[DFT (r2SCAN)] Ge (space group Fd-3m), interstitial titanium atom at a 90° Shockley partial dislocation, Burgers vector 1/6⟨112⟩, line along ⟨110⟩, glide plane (111), core structure: glide set, with the double-period reconstruction, one defect per 16.1 Å of line: nearest-neighbor distance of Ti in bulk, q = +1 = 2.57 Å, Löwdin atomic charge on Ti in the bulk (q = +1) = 0.62 e, Hirshfeld μ(Ti), bulk site, charge state +1 = 1.62 μB